Compound	Symmetry	Method	Average bond length from Ge to its 4 closest atoms [Å]
GeO₂	C2, no. 5	DFT (r2SCAN)	1.743
SnGe₄	C2/m, no. 12	DFT (r2SCAN)	2.517